Relaxed structures from a DFT study of Ca on Ga's site next to interstitial H in GaN (P63mc)

They can include metastable forms and reference structures, such as a clean host or a free molecule. Learned potentials proposed many of the starting structures, and made any amorphous part.

A periodic cell (CaGa149HN150), relaxed in DD-r2SCAN (18.4% exact exchange):
301
Lattice="15.8551 0 0 -7.9275 13.7309 0 0 0 15.4707" pbc="T T T"
Ga 0.014 1.796 0.004
Ga 3.175 1.825 0
Ga 6.342 1.831 -0.002
Ga 9.502 1.814 0.005
Ga 12.672 1.813 0.001
Ga 1.612 4.561 0.014
Ga 4.763 4.576 0
Ga 11.041 4.552 -0.001
Ga 3.208 7.328 0.004
Ga 6.334 7.327 0.003
Ga -1.593 10.131 -0.001
Ga 1.595 10.089 0.001
Ga 4.76 10.073 0.001
Ga -6.349 12.82 0.003
Ga 0.008 12.833 0.005
Ga 3.174 12.814 0.001
Ga 6.34 12.81 0.001
Ga -1.582 4.425 0.054
Ga 0.133 7.396 0.055
N 0 1.828 1.948
N 3.169 1.831 1.945
N 6.341 1.831 1.944
N 9.511 1.826 1.949
N 12.683 1.83 1.946
N 4.755 4.578 1.945
N 7.925 4.577 1.942
N 11.092 4.571 1.949
N 3.173 7.324 1.948
N 6.338 7.325 1.948
N 9.509 7.321 1.946
N -4.757 10.073 1.946
N -1.584 10.077 1.949
N 1.585 10.07 1.946
N 4.756 10.07 1.945
N 7.927 10.069 1.944
N -6.346 12.818 1.948
N -3.172 12.817 1.942
N 0.003 12.819 1.949
N 3.172 12.815 1.945
N 6.341 12.815 1.945
N -1.588 4.57 1.964
N 1.585 4.577 1.952
N 0.004 7.328 1.964
N -3.161 7.317 2.122
Ga 1.588 0.912 2.583
Ga 4.757 0.914 2.577
Ga 7.925 0.916 2.583
Ga 11.095 0.913 2.581
Ga 14.268 0.912 2.581
Ga 0.007 3.653 2.595
Ga 3.176 3.658 2.583
Ga 6.343 3.662 2.577
Ga 9.507 3.66 2.581
Ga 12.666 3.659 2.594
Ga -1.588 6.409 2.633
Ga 1.596 6.406 2.595
Ga 4.76 6.407 2.583
Ga 7.929 6.409 2.577
Ga 11.1 6.411 2.6
Ga -3.173 9.151 2.6
Ga -0.007 9.17 2.594
Ga 3.172 9.157 2.581
Ga 6.344 9.155 2.578
Ga 9.517 9.151 2.574
Ga -4.757 11.898 2.577
Ga -1.587 11.905 2.581
Ga 1.585 11.903 2.581
Ga 4.757 11.9 2.58
Ga 7.927 11.898 2.578
N 1.586 0.916 4.526
N 4.756 0.917 4.522
N 7.926 0.916 4.526
N 11.098 0.914 4.524
N 14.269 0.914 4.524
N 0.002 3.657 4.533
N 3.172 3.661 4.525
N 6.34 3.661 4.522
N 9.509 3.658 4.526
N 12.683 3.661 4.535
N 1.59 6.408 4.533
N 4.756 6.407 4.526
N 7.923 6.407 4.524
N 0 9.155 4.535
N 3.171 9.155 4.524
N 6.341 9.155 4.522
N 9.513 9.154 4.524
N -4.758 11.904 4.524
N -1.584 11.905 4.526
N 1.586 11.901 4.524
N 4.756 11.9 4.523
N 7.926 11.901 4.522
N -1.565 6.396 4.568
N 11.083 6.398 4.553
N -3.171 9.172 4.553
Ga -3.175 7.325 5.142
Ga 0 1.825 5.16
Ga 3.172 1.83 5.158
Ga 6.34 1.831 5.157
Ga 9.511 1.829 5.157
Ga 12.683 1.827 5.158
Ga -1.584 4.569 5.177
Ga 1.588 4.575 5.161
Ga 4.758 4.576 5.158
Ga 7.925 4.577 5.155
Ga 11.091 4.575 5.168
Ga 0.007 7.325 5.177
Ga 3.176 7.325 5.16
Ga 6.342 7.324 5.155
Ga 9.507 7.323 5.163
Ga -4.76 10.074 5.163
Ga -1.588 10.077 5.168
Ga 1.588 10.072 5.158
Ga 4.758 10.07 5.157
Ga 7.928 10.069 5.153
Ga -6.343 12.814 5.155
Ga -3.173 12.817 5.155
Ga 0 12.817 5.157
Ga 3.171 12.815 5.158
Ga 6.342 12.814 5.157
N 0 1.827 7.102
N 3.171 1.831 7.102
N 6.341 1.831 7.101
N 9.512 1.829 7.101
N 12.683 1.825 7.1
N -1.585 4.573 7.119
N 1.588 4.575 7.103
N 4.756 4.577 7.102
N 7.924 4.576 7.099
N 11.095 4.573 7.111
N -3.171 7.323 7.102
N 0.004 7.324 7.119
N 3.174 7.325 7.102
N 6.34 7.324 7.099
N 9.508 7.324 7.107
N -4.76 10.072 7.107
N -1.584 10.073 7.11
N 1.59 10.072 7.1
N 4.757 10.07 7.1
N 7.924 10.071 7.097
N -6.344 12.816 7.099
N -3.172 12.818 7.099
N 0.001 12.817 7.101
N 3.171 12.815 7.101
N 6.341 12.815 7.1
Ga 1.587 0.913 7.733
Ga 4.757 0.915 7.735
Ga 7.926 0.916 7.733
Ga 11.097 0.914 7.734
Ga 14.268 0.912 7.734
Ga 0.005 3.656 7.733
Ga 3.173 3.66 7.737
Ga 6.342 3.661 7.735
Ga 9.507 3.659 7.733
Ga 12.679 3.654 7.731
Ga -1.591 6.411 7.738
Ga 1.592 6.405 7.733
Ga 4.759 6.408 7.733
Ga 7.924 6.406 7.732
Ga 11.098 6.41 7.732
Ga -3.173 9.153 7.732
Ga 0.004 9.162 7.731
Ga 3.173 9.156 7.734
Ga 6.342 9.155 7.733
Ga 9.508 9.156 7.73
Ga -4.757 11.903 7.732
Ga -1.587 11.906 7.733
Ga 1.586 11.902 7.734
Ga 4.756 11.9 7.734
Ga 7.927 11.899 7.733
N 1.587 0.914 9.677
N 4.756 0.917 9.679
N 7.926 0.916 9.677
N 11.097 0.914 9.678
N 14.268 0.913 9.678
N 0.009 3.654 9.676
N 3.172 3.661 9.682
N 6.341 3.661 9.679
N 9.506 3.658 9.674
N 12.679 3.651 9.67
N -1.59 6.41 9.696
N 1.596 6.404 9.676
N 4.759 6.406 9.677
N 7.921 6.404 9.673
N 11.096 6.408 9.682
N -3.173 9.155 9.682
N 0.006 9.163 9.67
N 3.172 9.156 9.678
N 6.341 9.154 9.677
N 9.506 9.157 9.669
N -4.757 11.907 9.673
N -1.586 11.908 9.674
N 1.586 11.902 9.678
N 4.756 11.9 9.679
N 7.926 11.9 9.677
Ga 0.001 1.821 10.307
Ga 3.172 1.829 10.313
Ga 6.342 1.831 10.313
Ga 9.51 1.829 10.311
Ga 12.682 1.825 10.313
Ga -1.587 4.556 10.281
Ga 1.588 4.575 10.312
Ga 4.758 4.577 10.313
Ga 7.926 4.577 10.313
Ga 11.094 4.569 10.299
Ga -3.187 7.332 10.319
Ga 0.017 7.334 10.281
Ga 3.18 7.326 10.307
Ga 6.343 7.324 10.311
Ga 9.502 7.328 10.299
Ga -4.767 10.076 10.299
Ga -1.581 10.077 10.299
Ga 1.589 10.074 10.313
Ga 4.758 10.07 10.312
Ga 7.926 10.07 10.313
Ga -6.343 12.814 10.311
Ga -3.173 12.817 10.313
Ga 0 12.818 10.311
Ga 3.171 12.815 10.312
Ga 6.342 12.813 10.312
N -1.583 4.548 12.224
N 11.095 4.554 12.233
N 0.026 7.335 12.225
N 9.49 7.334 12.231
N -4.778 10.084 12.231
N -1.568 10.084 12.233
N 0 1.816 12.251
N 3.17 1.831 12.257
N 6.341 1.831 12.257
N 9.511 1.825 12.253
N 12.684 1.825 12.259
N 1.583 4.578 12.263
N 4.755 4.578 12.257
N 7.926 4.578 12.257
N -3.188 7.333 12.303
N 3.184 7.33 12.251
N 6.339 7.326 12.253
N 1.59 10.072 12.259
N 4.757 10.071 12.257
N 7.923 10.072 12.256
N -6.347 12.816 12.253
N -3.173 12.816 12.257
N 0.004 12.82 12.253
N 3.172 12.815 12.256
N 6.341 12.813 12.257
Ga -1.575 6.401 12.717
Ga 1.589 0.908 12.89
Ga 4.757 0.915 12.892
Ga 7.926 0.916 12.891
Ga 11.094 0.913 12.889
Ga 14.267 0.908 12.892
Ga 0.005 3.632 12.875
Ga 3.175 3.659 12.892
Ga 6.342 3.661 12.892
Ga 9.507 3.653 12.892
Ga 12.676 3.657 12.88
Ga 1.613 6.417 12.875
Ga 4.765 6.408 12.89
Ga 7.921 6.41 12.895
Ga 11.036 6.379 12.88
Ga -3.177 9.222 12.88
Ga -0.001 9.163 12.88
Ga 3.175 9.16 12.892
Ga 6.343 9.155 12.892
Ga 9.511 9.155 12.889
Ga -4.762 11.904 12.895
Ga -1.581 11.909 12.892
Ga 1.585 11.905 12.889
Ga 4.756 11.9 12.89
Ga 7.927 11.899 12.892
H -0.351 5.695 14.343
N -1.181 6.174 14.666
N 1.591 0.911 14.833
N 4.757 0.922 14.835
N 7.924 0.917 14.834
N 11.093 0.909 14.835
N 14.267 0.913 14.838
N 0.027 3.617 14.837
N 9.48 3.617 14.833
N 3.179 3.656 14.837
N 6.336 3.658 14.835
N 12.667 3.655 14.835
N 10.907 6.29 14.763
N 1.638 6.406 14.837
N 4.763 6.404 14.833
N 7.884 6.406 14.835
N -0.003 9.171 14.835
N 3.172 9.157 14.838
N 6.339 9.157 14.837
N 9.512 9.154 14.834
N -3.165 9.378 14.763
N -4.777 11.938 14.835
N 1.589 11.908 14.835
N 4.756 11.9 14.835
N 7.923 11.901 14.837
N -1.563 11.951 14.833
Ca -3.052 7.254 15.354
Ga 7.921 4.577 15.464
Ga 9.485 7.308 15.464
Ga -4.758 10.101 15.464
Ga 7.931 10.067 15.469
Ga -3.174 12.821 15.464

A periodic cell (CaGa149HN150), relaxed in r2SCAN:
301
Lattice="15.919 0 0 -7.9595 13.7863 0 0 0 15.5531" pbc="T T T"
Ga 0.014 1.803 0.005
Ga 3.187 1.833 0.001
Ga 6.366 1.838 0
Ga 9.539 1.822 0.006
Ga 12.722 1.82 0.003
Ga 1.618 4.58 0.015
Ga 4.781 4.595 0.001
Ga 11.085 4.572 -0.001
Ga 3.221 7.358 0.005
Ga 6.36 7.357 0.004
Ga 1.601 10.13 0.003
Ga 4.779 10.114 0.001
Ga 7.963 10.108 -0.001
Ga -1.601 10.171 -0.001
Ga -6.375 12.871 0.004
Ga 0.007 12.885 0.006
Ga 3.186 12.865 0.002
Ga 6.365 12.861 0.002
Ga -1.59 4.442 0.056
Ga 0.133 7.427 0.056
N -0.001 1.835 1.958
N 3.181 1.838 1.955
N 6.366 1.838 1.954
N 9.549 1.834 1.959
N 12.733 1.837 1.956
N -1.595 4.589 1.974
N 1.591 4.595 1.962
N 4.774 4.597 1.954
N 7.956 4.595 1.952
N 11.136 4.59 1.958
N 0.003 7.358 1.974
N 3.186 7.354 1.958
N 6.363 7.355 1.958
N 9.547 7.351 1.955
N -4.777 10.113 1.955
N -1.591 10.118 1.958
N 1.591 10.111 1.956
N 4.775 10.111 1.954
N 7.958 10.11 1.953
N -6.372 12.869 1.958
N -3.186 12.869 1.952
N 0.002 12.871 1.959
N 3.184 12.866 1.954
N 6.366 12.867 1.954
N -3.175 7.347 2.128
Ga 1.593 0.916 2.598
Ga 4.775 0.918 2.592
Ga 7.957 0.92 2.597
Ga 11.139 0.917 2.596
Ga 14.325 0.916 2.595
Ga 0.006 3.668 2.609
Ga 3.189 3.673 2.598
Ga 6.368 3.676 2.592
Ga 9.545 3.675 2.596
Ga 12.716 3.673 2.609
Ga -1.597 6.436 2.646
Ga 1.602 6.432 2.609
Ga 4.779 6.433 2.598
Ga 7.96 6.435 2.592
Ga 11.145 6.437 2.613
Ga -3.187 9.187 2.614
Ga -0.007 9.208 2.609
Ga 3.185 9.194 2.595
Ga 6.369 9.192 2.593
Ga 9.555 9.188 2.589
Ga -4.777 11.946 2.592
Ga 4.775 11.948 2.594
Ga 7.959 11.946 2.593
Ga -1.594 11.953 2.596
Ga 1.591 11.952 2.596
N 1.592 0.92 4.549
N 4.774 0.921 4.545
N 7.957 0.92 4.549
N 11.142 0.918 4.547
N 14.326 0.918 4.547
N 3.184 3.676 4.548
N 6.365 3.676 4.545
N 9.547 3.673 4.549
N 4.775 6.433 4.549
N 7.954 6.433 4.547
N 3.183 9.192 4.547
N 6.365 9.192 4.545
N 9.551 9.191 4.547
N 1.592 11.949 4.547
N 4.774 11.948 4.546
N 7.957 11.949 4.545
N -4.778 11.952 4.547
N -1.591 11.953 4.549
N 0.001 3.672 4.555
N 12.733 3.676 4.558
N -1.573 6.422 4.59
N 1.595 6.434 4.555
N 11.127 6.424 4.575
N -3.184 9.209 4.575
N -0.001 9.192 4.558
Ga 0 1.832 5.188
Ga 3.184 1.837 5.187
Ga 6.365 1.839 5.185
Ga 9.549 1.837 5.186
Ga 12.733 1.834 5.187
Ga -1.591 4.588 5.204
Ga 1.594 4.594 5.189
Ga 4.776 4.595 5.186
Ga 7.956 4.596 5.184
Ga 11.135 4.594 5.196
Ga -3.188 7.355 5.171
Ga 0.006 7.355 5.204
Ga 3.188 7.355 5.188
Ga 6.367 7.354 5.184
Ga 9.545 7.353 5.191
Ga -4.779 10.114 5.191
Ga -1.595 10.117 5.196
Ga 1.593 10.113 5.187
Ga 4.776 10.111 5.185
Ga 7.959 10.109 5.181
Ga -6.369 12.866 5.184
Ga -3.186 12.869 5.183
Ga -0.001 12.869 5.186
Ga 3.183 12.867 5.186
Ga 6.367 12.865 5.185
N -0.001 1.835 7.139
N 3.183 1.838 7.139
N 6.365 1.839 7.138
N 9.55 1.836 7.138
N 12.734 1.833 7.137
N 1.593 4.594 7.139
N 4.774 4.595 7.139
N 7.956 4.594 7.136
N 11.139 4.592 7.147
N -3.185 7.353 7.138
N 3.186 7.355 7.139
N 6.365 7.354 7.136
N 9.546 7.354 7.144
N -4.78 10.113 7.144
N -1.591 10.114 7.147
N 1.595 10.113 7.137
N 4.775 10.111 7.137
N 7.955 10.112 7.134
N -6.37 12.868 7.136
N -3.185 12.87 7.136
N 0 12.868 7.138
N 3.183 12.867 7.138
N 6.366 12.866 7.137
N -1.592 4.591 7.155
N 0.003 7.354 7.155
Ga 1.592 0.917 7.775
Ga 4.775 0.919 7.777
Ga 7.957 0.92 7.776
Ga 11.141 0.918 7.777
Ga 14.325 0.916 7.776
Ga 0.004 3.671 7.775
Ga 3.185 3.675 7.779
Ga 6.366 3.676 7.777
Ga 9.545 3.674 7.776
Ga 12.729 3.669 7.773
Ga -1.598 6.437 7.779
Ga 1.598 6.432 7.775
Ga 4.777 6.433 7.775
Ga 7.955 6.432 7.774
Ga 11.142 6.436 7.774
Ga -3.187 9.19 7.774
Ga 0.003 9.199 7.773
Ga 3.185 9.193 7.776
Ga 6.367 9.192 7.775
Ga 9.546 9.194 7.773
Ga 4.775 11.948 7.776
Ga 7.958 11.947 7.775
Ga -4.777 11.951 7.774
Ga -1.594 11.954 7.776
Ga 1.591 11.95 7.777
N 1.593 0.918 9.728
N 4.774 0.92 9.73
N 7.957 0.92 9.727
N 11.141 0.918 9.729
N 14.325 0.917 9.729
N 0.008 3.669 9.726
N 3.184 3.676 9.732
N 6.365 3.676 9.73
N 9.543 3.673 9.725
N 12.73 3.666 9.72
N -1.597 6.436 9.745
N 1.601 6.43 9.726
N 4.777 6.432 9.728
N 7.953 6.43 9.724
N 11.14 6.434 9.732
N -3.186 9.193 9.733
N 0.005 9.2 9.72
N 3.184 9.193 9.729
N 6.366 9.192 9.728
N 9.544 9.194 9.72
N 4.775 11.948 9.729
N 7.958 11.949 9.728
N -4.777 11.955 9.724
N -1.594 11.956 9.725
N 1.591 11.95 9.729
Ga -1.594 4.575 10.336
Ga 0.016 7.364 10.336
Ga 0.001 1.829 10.362
Ga 3.184 1.837 10.369
Ga 6.366 1.838 10.369
Ga 9.548 1.837 10.367
Ga 12.732 1.832 10.368
Ga 1.594 4.594 10.368
Ga 4.776 4.595 10.368
Ga 7.957 4.596 10.37
Ga 11.138 4.588 10.355
Ga -3.2 7.361 10.374
Ga 3.191 7.356 10.363
Ga 6.367 7.354 10.367
Ga 9.539 7.358 10.356
Ga -4.787 10.117 10.356
Ga -1.589 10.118 10.355
Ga 1.595 10.115 10.368
Ga 4.777 10.111 10.368
Ga 7.957 10.111 10.369
Ga -6.369 12.866 10.367
Ga -3.186 12.868 10.369
Ga -0.001 12.87 10.367
Ga 3.183 12.867 10.368
Ga 6.367 12.865 10.368
N -0.001 1.824 12.316
N 3.182 1.839 12.322
N 6.366 1.839 12.321
N 9.549 1.833 12.317
N 12.734 1.833 12.323
N -1.591 4.567 12.288
N 1.588 4.597 12.328
N 4.774 4.596 12.322
N 7.957 4.596 12.322
N 11.138 4.573 12.297
N 0.025 7.365 12.288
N 3.196 7.36 12.316
N 6.363 7.356 12.317
N 9.527 7.363 12.296
N -4.797 10.125 12.296
N -1.576 10.124 12.297
N 1.596 10.113 12.323
N 4.776 10.112 12.321
N 7.954 10.112 12.321
N -6.373 12.868 12.317
N -3.186 12.868 12.322
N 0.003 12.871 12.317
N 3.184 12.866 12.321
N 6.366 12.865 12.321
N -3.204 7.364 12.366
Ga -1.584 6.429 12.786
Ga 0.004 3.647 12.945
Ga 12.726 3.672 12.949
Ga 1.619 6.444 12.945
Ga -0.002 9.2 12.949
Ga 1.595 0.912 12.96
Ga 4.776 0.919 12.962
Ga 7.958 0.92 12.961
Ga 11.138 0.917 12.959
Ga 14.323 0.912 12.961
Ga 3.187 3.674 12.962
Ga 6.367 3.676 12.962
Ga 9.545 3.668 12.961
Ga 4.783 6.434 12.96
Ga 7.952 6.436 12.965
Ga 11.08 6.405 12.951
Ga 3.187 9.197 12.961
Ga 6.367 9.192 12.961
Ga 9.549 9.192 12.959
Ga -3.191 9.26 12.951
Ga 4.775 11.948 12.96
Ga 7.958 11.947 12.961
Ga -4.782 11.953 12.964
Ga -1.588 11.957 12.961
Ga 1.591 11.953 12.959
H -0.352 5.717 14.417
N -1.185 6.198 14.742
N 10.954 6.318 14.842
N -3.179 9.411 14.842
N 1.597 0.915 14.911
N 4.775 0.926 14.913
N 7.955 0.921 14.912
N 11.137 0.912 14.913
N 14.324 0.916 14.916
N 0.027 3.631 14.915
N 9.518 3.632 14.911
N 3.191 3.671 14.915
N 6.361 3.673 14.913
N 12.717 3.669 14.912
N 1.644 6.432 14.915
N 4.782 6.43 14.911
N 7.917 6.432 14.913
N -0.003 9.21 14.912
N 3.184 9.194 14.916
N 6.364 9.194 14.915
N 9.551 9.191 14.912
N 4.774 11.948 14.913
N 7.955 11.949 14.915
N -4.796 11.985 14.913
N -1.571 11.998 14.911
N 1.594 11.956 14.913
Ca -3.062 7.281 15.438
Ga 7.952 4.595 15.548
Ga 9.524 7.337 15.547
Ga -4.776 10.14 15.547
Ga -3.188 12.873 15.548

A periodic cell (CaGa149HN150, charge +1, net moment 1 μB), relaxed in HSEsol:
301
Lattice="15.8109 0 0 -7.9054 13.6926 0 0 0 15.4283" pbc="T T T"
Ga 0.019 1.792 0.005
Ga 3.167 1.822 0
Ga 6.321 1.824 0
Ga 9.477 1.798 0.008
Ga 12.646 1.796 0.005
Ga 11.027 4.455 0.044
Ga 1.609 4.551 0.015
Ga 4.746 4.562 0.001
Ga 7.886 4.557 0.005
Ga 3.195 7.309 0.004
Ga 6.307 7.314 0.007
Ga 9.392 7.342 0.034
Ga 4.746 10.047 0.001
Ga -4.737 10.08 0.002
Ga -1.584 10.095 0.004
Ga 1.593 10.063 0.002
Ga 7.903 10.054 0.001
Ga -6.328 12.786 0.004
Ga 0.008 12.794 0.005
Ga 3.167 12.777 0.001
Ga 6.324 12.776 0.001
Ga -1.567 4.412 0.066
Ga 0.128 7.385 0.061
N 0.002 1.824 1.942
N 3.162 1.827 1.939
N 6.325 1.827 1.938
N 9.487 1.825 1.942
N 12.649 1.827 1.94
N 1.582 4.565 1.947
N 4.743 4.566 1.939
N 7.905 4.565 1.94
N 3.165 7.304 1.941
N 6.325 7.304 1.941
N 9.484 7.303 1.949
N -4.743 10.044 1.942
N -1.579 10.047 1.943
N 1.582 10.043 1.94
N 4.744 10.042 1.938
N 7.907 10.041 1.938
N -6.326 12.781 1.942
N -3.162 12.782 1.936
N 0.003 12.783 1.942
N 3.164 12.781 1.938
N 6.324 12.78 1.938
N -1.583 4.556 1.964
N 11.064 4.557 1.954
N 0.004 7.309 1.962
N -3.16 7.289 2.06
Ga 1.585 0.91 2.577
Ga 4.743 0.912 2.571
Ga 7.902 0.912 2.577
Ga 11.067 0.909 2.577
Ga 14.232 0.909 2.576
Ga 0.012 3.642 2.592
Ga 3.168 3.648 2.577
Ga 6.321 3.649 2.574
Ga 9.474 3.645 2.589
Ga 12.643 3.642 2.603
Ga -1.586 6.394 2.616
Ga 1.592 6.388 2.589
Ga 4.745 6.389 2.578
Ga 7.9 6.388 2.585
Ga 11.073 6.394 2.607
Ga -3.162 9.119 2.582
Ga -0.003 9.146 2.591
Ga 3.164 9.132 2.574
Ga 6.325 9.132 2.574
Ga 9.491 9.138 2.581
Ga -4.741 11.868 2.574
Ga -1.582 11.872 2.575
Ga 1.582 11.87 2.574
Ga 4.744 11.867 2.573
Ga 7.906 11.868 2.573
N 1.582 0.913 4.513
N 4.743 0.914 4.509
N 7.905 0.914 4.512
N 11.067 0.912 4.512
N 14.23 0.912 4.511
N 0.002 3.648 4.522
N 9.484 3.648 4.519
N 3.163 3.651 4.512
N 6.323 3.651 4.51
N 12.647 3.651 4.53
N -1.567 6.381 4.546
N 1.584 6.39 4.52
N 4.744 6.39 4.512
N 7.903 6.389 4.517
N 11.055 6.381 4.541
N -3.162 9.138 4.53
N 0 9.13 4.523
N 3.163 9.129 4.51
N 6.324 9.129 4.51
N 9.487 9.128 4.517
N -4.744 11.869 4.512
N -1.58 11.87 4.513
N 1.582 11.868 4.51
N 4.743 11.868 4.51
N 7.905 11.868 4.51
Ga 0.002 1.82 5.147
Ga 3.164 1.825 5.144
Ga 6.323 1.825 5.143
Ga 9.485 1.821 5.147
Ga 12.649 1.819 5.148
Ga 1.586 4.563 5.149
Ga 4.743 4.564 5.145
Ga 7.901 4.563 5.147
Ga -3.163 7.305 5.138
Ga 3.166 7.306 5.146
Ga 6.322 7.306 5.144
Ga -4.742 10.045 5.148
Ga 1.584 10.045 5.144
Ga 4.744 10.043 5.143
Ga 7.904 10.043 5.142
Ga -6.324 12.779 5.142
Ga -3.163 12.782 5.142
Ga 0 12.78 5.143
Ga 3.163 12.778 5.144
Ga 6.324 12.778 5.143
Ga -1.577 4.56 5.163
Ga 11.061 4.561 5.161
Ga 0.006 7.305 5.16
Ga 9.481 7.304 5.155
Ga -1.584 10.047 5.151
N 0 1.822 7.083
N 3.162 1.826 7.082
N 6.323 1.826 7.081
N 9.486 1.823 7.083
N 12.648 1.82 7.083
N -1.58 4.562 7.1
N 1.584 4.563 7.084
N 4.743 4.564 7.082
N 7.902 4.563 7.083
N 11.064 4.562 7.097
N -3.163 7.302 7.089
N 0.002 7.303 7.098
N 3.164 7.305 7.082
N 6.322 7.305 7.081
N 9.483 7.303 7.093
N -4.745 10.043 7.088
N -1.582 10.044 7.089
N 1.585 10.044 7.08
N 4.743 10.042 7.08
N 7.902 10.043 7.079
N -6.326 12.78 7.08
N -3.163 12.782 7.079
N 0.001 12.78 7.081
N 3.163 12.779 7.081
N 6.324 12.779 7.081
Ga 1.583 0.911 7.711
Ga 4.743 0.913 7.713
Ga 7.903 0.911 7.712
Ga 11.066 0.909 7.713
Ga 14.23 0.909 7.713
Ga 0.007 3.646 7.711
Ga 3.164 3.649 7.715
Ga 6.321 3.649 7.713
Ga 9.479 3.646 7.711
Ga 12.647 3.642 7.708
Ga -1.584 6.392 7.718
Ga 1.588 6.388 7.711
Ga 4.744 6.39 7.712
Ga 7.899 6.388 7.709
Ga 11.067 6.392 7.714
Ga -3.163 9.13 7.712
Ga 0.004 9.136 7.708
Ga 3.164 9.131 7.712
Ga 6.323 9.13 7.712
Ga 9.482 9.135 7.707
Ga -4.743 11.871 7.709
Ga -1.582 11.872 7.71
Ga 1.581 11.869 7.712
Ga 4.743 11.867 7.712
Ga 7.905 11.868 7.711
N 1.583 0.911 9.65
N 0.009 3.644 9.649
N 9.477 3.646 9.649
N 12.646 3.64 9.645
N 1.59 6.386 9.649
N 7.896 6.386 9.648
N 0.005 9.138 9.643
N 9.48 9.135 9.644
N -4.743 11.873 9.647
N -1.582 11.873 9.648
N 4.742 0.914 9.652
N 7.902 0.912 9.65
N 11.066 0.911 9.653
N 14.229 0.911 9.652
N 6.321 3.65 9.653
N 3.162 3.651 9.654
N -1.585 6.392 9.676
N 4.743 6.388 9.651
N 11.064 6.39 9.668
N -3.164 9.129 9.661
N 3.163 9.131 9.652
N 6.323 9.13 9.651
N 1.581 11.869 9.651
N 4.743 11.867 9.652
N 7.904 11.868 9.65
Ga 0.003 1.816 10.277
Ga 3.163 1.824 10.282
Ga 6.322 1.824 10.282
Ga 9.483 1.818 10.278
Ga 12.648 1.816 10.282
Ga -1.58 4.541 10.251
Ga 11.063 4.546 10.255
Ga 1.584 4.563 10.282
Ga 4.742 4.564 10.282
Ga 7.899 4.562 10.279
Ga -3.172 7.313 10.282
Ga 0.02 7.316 10.251
Ga 3.169 7.307 10.277
Ga 6.319 7.306 10.278
Ga 9.466 7.313 10.255
Ga 1.585 10.046 10.282
Ga 4.743 10.043 10.282
Ga 7.901 10.046 10.282
Ga -4.753 10.051 10.27
Ga -1.574 10.051 10.27
Ga -6.325 12.78 10.28
Ga -3.163 12.782 10.283
Ga 0 12.781 10.28
Ga 3.162 12.778 10.282
Ga 6.324 12.777 10.282
N 0.001 1.812 12.218
N 3.161 1.827 12.223
N 6.323 1.826 12.222
N 9.484 1.818 12.219
N 12.648 1.82 12.226
N -1.58 4.535 12.193
N 11.061 4.535 12.198
N 1.578 4.567 12.229
N 4.741 4.565 12.223
N 7.902 4.564 12.222
N 0.023 7.317 12.192
N 3.172 7.31 12.218
N 6.318 7.308 12.219
N 9.455 7.316 12.196
N 1.585 10.044 12.224
N 4.744 10.044 12.223
N 7.901 10.044 12.223
N -4.763 10.054 12.202
N -1.566 10.052 12.202
N -6.328 12.781 12.218
N -3.163 12.78 12.222
N 0.003 12.782 12.219
N 3.164 12.779 12.222
N 6.323 12.778 12.222
N -3.183 7.308 12.289
Ga -1.559 6.378 12.684
Ga 11.004 6.361 12.742
Ga 0.009 3.622 12.839
Ga 9.472 3.635 12.84
Ga 12.647 3.641 12.839
Ga 1.607 6.399 12.84
Ga 7.886 6.389 12.843
Ga 0.002 9.14 12.846
Ga 9.482 9.139 12.848
Ga -3.167 9.207 12.847
Ga 1.586 0.907 12.853
Ga 4.743 0.913 12.854
Ga 7.901 0.91 12.851
Ga 11.065 0.907 12.851
Ga 14.23 0.905 12.853
Ga 3.164 3.649 12.855
Ga 6.319 3.648 12.852
Ga 4.746 6.389 12.851
Ga 3.166 9.135 12.855
Ga 6.322 9.132 12.854
Ga -4.749 11.876 12.856
Ga -1.577 11.877 12.855
Ga 1.582 11.871 12.852
Ga 4.743 11.867 12.853
Ga 7.905 11.87 12.853
H -0.352 5.689 14.325
N -1.198 6.169 14.638
N 10.758 6.206 14.682
N -3.156 9.316 14.736
N 1.59 0.909 14.791
N 4.744 0.919 14.792
N 7.903 0.92 14.79
N 11.065 0.912 14.794
N 14.232 0.912 14.795
N 0.027 3.612 14.795
N 3.17 3.648 14.795
N 6.32 3.649 14.792
N 9.454 3.624 14.785
N 12.637 3.649 14.794
N 1.624 6.39 14.796
N 4.754 6.386 14.79
N 7.875 6.38 14.787
N 3.165 9.132 14.796
N 6.326 9.132 14.795
N 9.491 9.133 14.793
N 0 9.15 14.793
N -4.759 11.9 14.793
N -1.562 11.91 14.791
N 1.585 11.877 14.793
N 4.744 11.869 14.793
N 7.904 11.872 14.793
Ca -3.105 7.194 15.263
Ga -3.163 12.787 15.424
